Calculated properties

Within LAK on r2SCAN geometries, an H atom (neighbours Zn at 1.67 Å (which has 3 O), Zn at 1.79 Å (4 O); nearest O at 2.96 and 2.98 Å) at an O vacancy holding two H (charge +2; as one H on metal and a hydroxyl; the missing O was bonded to 4 Zn; nearest metals Zn at 2.0 Å, Zn at 2.3 Å, Zn at 2.3 Å, Zn at 2.3 Å and Zn at 3.5 Å) in amorphous In-Ga-Zn-O (In:Ga:Zn = 1:1:4) (remark: such values missed their lab check, which had only other elements; a learned potential made the glass) is found to have a C_Q (e²qQ/h) of ²H of 0.047 MHz and an EFG asymmetry parameter η of 0.62. Within DD-PBE0, self-trapped holes (peroxide, charge state +2) in amorphous In-Zn-O (In:Zn = 1:1) (on atoms within a few Å of an O site at the top of the valence band, originally bonded to Zn at 1.97 Å, Zn at 2.05 Å, In at 2.15 Å, In at 2.19 Å, Fermi level at the conduction band minimum, against the perfect film) (remark: a learned potential made the glass; not checked against measurements, and a related check on crystals missed; one site in one model; includes a lasting rearrangement of the glass) is found to have a formation energy of the defect in the +2 charge state of 2.61 eV. Within DFT-LDA, titanium-doped Hf₀.₅Zr₀.₅O₂ in the polar Pca2_1 phase, Ti on 6.25% of cation sites ((111) film at 0% biaxial strain, one quasi-random Hf15Zr15Ti2O64 cell, uniform polarization reversal with oxygen crossing the cation planes, through Pbcm) (remark: the same calculation in r2SCAN+rVV10 missed its lab check; real films switch at far lower fields) is found to have a homogeneous-switching coercive field from the path's steepest slope, forward of 15.7 MV/cm and an E_c,int from the path's maximum slope, backward direction of 16.6 MV/cm. Within ωB97M-V/SMD//B3LYP-D4, the aqueous cleavage of the Si-C bond of Si(OH)3-CH2SiH3 (a cluster model of SiC or SiCO) by water (3 further explicit waters, in pure water, associative path) (remark: this method missed its lab check) is found to have a gas-phase electronic term ΔE‡_gas of the Gibbs energy of activation at 25 °C of 122.7 kJ/mol, a solvation part of ΔG_act (continuum model, T = 25 °C) of 8.1 kJ/mol, a zero-point vibrational energy (ZPVE) contribution to the Gibbs energy of activation at 25 °C of 4.6 kJ/mol, a thermal contribution to the activation enthalpy (excluding zero-point energy) at 25 °C of -4.1 kJ/mol and a -TΔS term in the Gibbs free energy barrier at 25 °C of 51.9 kJ/mol. An O atom (bonded to 3 In; 3.33 Å from the defect) at interstitial H (charge +1; as a hydroxyl; nearest metals Ga at 2.3 Å, Ga at 2.3 Å, Zn at 2.5 Å, In at 2.9 Å and In at 3.0 Å) in amorphous InGaZnO4 of low density (5.53 g/cm³) was studied in LAK on r2SCAN geometries (remark: such values missed their lab check; a learned potential made the glass; includes a lasting rearrangement of the glass), where its C_Q (e²qQ/h) of ¹⁷O equals 3.88 MHz. Within r2SCAN meta-GGA, In vacancy with 2 added H atoms near the amorphous Al₂O₃/amorphous In₃GaZn₂O₈ interface (2.3 Å into the amorphous In3GaZn2O8 from interface 1) (remark: one site in one model; a metastable level in HSE06; the glass itself may hold the carrier; the same calculation in HSE06 missed its lab check) is found to have a trap energy E_T − E_V for the +1/0 transition, with respect to the a-In₃GaZn₂O₈ valence band of 1.15 eV and a trap energy E_T − E_V for the 0/-1 transition, with respect to the a-In₃GaZn₂O₈ valence band of 0.24 eV. Within DFT (PBEsol), Ca-substituted polar orthorhombic Hf₀.₅Zr₀.₅O₂ with Ca on 6.25% of cation sites and 3.12% of the O sites vacant to compensate it (stress-free, one quasi-random Hf15Zr15Ca2O62 cell, uniform polarization reversal with the polar and spacer layers swapping roles) (remark: the same calculation in r2SCAN+rVV10 missed its lab check; real films switch at far lower fields) is found to have a homogeneous-switching coercive field from the path's steepest slope, forward of 7.6 MV/cm and an E_c,int from the path's maximum slope, backward direction of 3.4 MV/cm. InAs (F-43m) with Ge on 3.7% of the As sites (6.6×10²⁰ cm⁻³) (periodic array of neutral dopants, at the undoped r2SCAN+rVV10 lattice, no spin-orbit coupling) was studied in r2SCAN meta-GGA (remark: not checked against measurements), where its doping-induced shift of the lowest sublevel of the split valence band edge equals -0.437 eV, its spectral weight w of the lowest-lying state split from the VB edge equals 11 %, its doping-induced shift of the second-lowest sublevel of the split valence band edge equals 0.144 eV and its spectral weight (SW) of the second lowest of the levels split from the top of the valence band equals 88 %. Within r2SCAN meta-GGA, an O atom (bonded to 3 In and 1 Ga; to 2 In and 1 Ga without the defect; 2.81 Å from the defect) at an O vacancy holding one H (charge +1; as H on metal; the missing O was bonded to 4 In; nearest metals In at 2.1 Å, In at 2.2 Å, In at 2.3 Å, Ga at 3.3 Å and In at 3.6 Å) in indium gallium oxide (amorphous, 1 In per 2 Ga) (remark: such values missed their lab check; a learned potential made the glass) is found to have a C_Q (e²qQ/h) of ¹⁷O of 5.39 MHz and an EFG asymmetry parameter η of 0.31. An ordered monolayer of the thiol C18H38S (R-SH → RS* + H*, R = octadecyl, H* on a surface anion) on bare (001)-oriented monoclinic WO₃ surface (1.84 molecules per nm², 1 per cell) was studied in rev-vdW-DF2 (remark: this kind of calculation missed its lab check; protons moved, so the layer isn't quite the equation's product), where its monolayer thickness (top atom of the uncoated surface to top atom of the molecules, excluding H) equals 8.0 Å. Within LAK + Boltzmann transport, atomically smooth, adsorbate-free Si-terminated IrSi(100) with the MnP structure (cut with its top layer 0.76 Å above the next (Si) layer, primitive surface cell) (remark: the same calculation in r2SCAN missed its lab check on pure metals) is found to have a surface diffuseness 1 − p (0 = fully specular) of 0.640, a Δρ·d per surface, thick-film limit, averaged over current directions of 14.03 μΩ cm nm, a thickness-normalized surface resistivity contribution, Δρ·t per surface, thick film, [010] current direction of 1.50 μΩ cm nm, a thickness-normalized surface resistivity contribution, Δρ·t per surface, thick film, [001] current direction of 26.48 μΩ cm nm, a diffuse scattering fraction 1 - p before relaxation (0 for specular scattering) of 0.745 and a (ρ_film − ρ_0)·t/2 for a thick film with two identical, totally diffuse surfaces of 21.93 μΩ cm nm. The etch step (*O)3Si(OH) + HF(g) + H2O(g) → (*O)2SiF(OH) + *OH + H2O(g) (HF breaking the Si-O back bond, with H2O as the proton's relay) on amorphous SiO₂ with an OH coverage of 4.1 nm⁻² (at a site where one Si atom starts bonded to O at 1.59, O at 1.61, O at 1.64, O at 1.65 Å, 1.45 nm² cell) was studied in ωB97M-V//r2SCAN+rVV10 with a CCSD(T) cluster correction (remark: r2SCAN+rVV10 missed its lab check on barriers; one patch of a glass that a learned potential made; one site of one small amorphous model; the surface is metastable, as it has a lower form), where its activation energy E_a, referenced to the adsorbed state equals 1.02 eV, its transition state energy with respect to the separated reactants equals -0.21 eV and its activation energy of the reverse reaction, measured from the adsorbed products equals 1.59 eV. BH3 adsorbed on Mo(111) was studied in r2SCAN+rVV10//rev-vdW-DF2 (remark: the same calculation in rev-vdW-DF2 missed its lab check), where its chemisorption or physisorption energy (negative if bound) equals -3.10 eV. Within ωB97M-V//ωB97X-D3(BJ), the gas-phase ion-pair formation e⁻ + SnH3(SH) → SnH3⁺ + SH⁻ + e⁻ (remark: not checked against measurements) is found to have a thermochemical threshold at 0 K of 8.39 eV. the gas-phase reaction InH2(NEt2) → InH3 + EtN=CHMe was studied in r2SCAN-D4//PBE0-D3(BJ) (remark: not checked against measurements), where its ΔH‡_298K for a single step equals 107.6 kJ/mol. The ligand transfer F* + SiCl4 → Cl* + SiFCl3, which hands Cl to a top Al atom (originally bonded to 6 F; already with 1 Cl in place of as many F) on α-AlF3(01-12) at its sixfold site (1.92 nm² cell) was studied in ωB97M-V//r2SCAN+rVV10 (remark: r2SCAN+rVV10 missed its lab check on barriers; the product has a lower form), where its E_a,overall (largest rise from any state to a later one, incl. desorption) equals 2.24 eV. the reaction IrOI₂(g) + e⁻ → IrOI(g) + I⁻(g) was studied in CCSD(T)//ωB97X-D3(BJ) (remark: not checked against measurements; some of this molecule's thresholds have a large triples correction; a ground state's spin is unsure), where its thermochemical threshold at 0 K equals -0.77 eV. Within HISS, a Si vacancy defect (Vac_Si) in Si₂N₂O (space group Cmc2₁) (net spin 1 μB at charge -1 and 0 μB at charge -2, in a metastable form at charge -1) (remark: one charge is never the lowest (negative U); this method missed its lab check) is found to have a (-/2-) level relative to the valence band maximum of 2.81 eV and a (-/2-) level's depth below the conduction band minimum of 4.62 eV. An H atom (of a hydroxyl; nearest O at 0.966 and 2.18 Å; its O has Zn at 2.08 Å (which has 5 O), Zn at 2.15 Å (5 O), In at 2.32 Å (6 O)) at interstitial H (charge +1; as a hydroxyl; nearest metals Zn at 2.5 Å, Zn at 2.5 Å, Zn at 2.5 Å, In at 2.6 Å and Zn at 3.1 Å) in amorphous In-Ga-Zn oxide (In:Ga:Zn = 1:3:6) was studied in HSE06 on r2SCAN geometries (remark: such values missed their lab check, which had only other elements; a learned potential made the glass), where its C_Q (e²qQ/h) of ²H equals 0.306 MHz and its EFG asymmetry parameter η equals 0.04. An O atom (in CH3O3S; bonded to S; accepting an H bond from O; one of 2 alike) of the adsorbed product of the step OH* + MeSO3H → O3SMe* + H2O on hydroxylated MgO(111) (13.1 bridging OH/nm²) (coverage 1.09 per nm²) was studied in r2SCAN on r2SCAN+rVV10 geometries (remark: the product may have lower forms), where its ground-state Bader charge of O equals -1.36 e, its Bader charge on core-ionised O, counting the hole's positive charge equals -0.75 e and its core-hole-induced increase in the adsorbate's Bader electron count (overestimates CT) equals 0.11. a 6-atom Pd cluster on graphene (unreacted with the surface) was studied in r2SCAN+rVV10 (remark: this method missed its lab check), where its energy of the heaped or upright form less the flat-lying form equals -1.87 eV. A surface Ta atom (bonded to 5 N; 0.7 Å below the surface's top heavy atom; one of 16 alike) of distorted cubic TaN(100) without adsorbates was studied in r2SCAN on r2SCAN+rVV10 geometries (remark: the thin slab distorts; the surface is metastable, as it has a lower form), where its ground-state Bader charge of Ta equals 1.77 e and its Bader charge on core-ionised Ta, counting the hole's positive charge equals 1.27 e. Within r2SCAN+rVV10, Pt adatom on a free-standing 1T-TiS₂ monolayer with a nearest-neighbour S divacancy across the layer, one vacancy in the top and one in the bottom face (where it lands) is found to have a Bader partial charge of platinum of -0.77 e, a Hirshfeld moment on Pt of 0.01 Bohr magnetons, a total spin magnetic moment of 1.99 Bohr magnetons and a minimum Pt–Ti distance of 2.47 Å. Within r2SCAN on r2SCAN+rVV10 geometries, a free-standing (010) film of 10 cation layers cut from β (C2/m) Ga2O3 (indexed on a 12.2 × 3.0 × 5.8 Å cell, with 3 HCl taken up on each face per 69 Å² cell) (remark: not checked against measurements; sensitive to the arrangement of H) is found to have an absolute vacuum-level difference between the two surfaces of 0.38 eV.